{"compound": "Sc4RhPd2Ag", "space_group": "R-3m", "method": "HISS", "theoretical band gap [eV]": 0.00}
{"compound": "Bi2S2Te", "space_group": "C2/m", "method": "HSE06+D3", "theoretical band gap [eV]": 1.91}
{"compound": "Hf2TiNi2", "space_group": "Immm", "system": "(001) surface, 12.6 Å film", "method": "hybrid DFT (HSE06)", "theoretical band gap [eV]": 0.00}
{"compound": "MoCo8(1 0 1)", "space_group": "I4/mmm", "system": "12.7 Å film", "method": "DFT (PBEsol)", "remark": "doubtful", "theoretical band gap [eV]": 0.00}